DFT results

1. gaseous Nb(SH)3⁺, doublet, cation of: tris(sulfanyl)niobium: ωB97X-D3(BJ) minimum Nb–S distance between central atom and ligand 2.264 Å, maximum centre-to-ligand Nb–S distance 2.279 Å, narrowest S–Nb–S angle 107 degrees, maximum S–Nb–S valence angle 113 degrees
2. gaseous Nb(SH)5⁺, doublet, rearranged, cation of: pentakis(sulfanyl)niobium: ωB97X-D3(BJ) minimum Nb-S distance 2.302 Å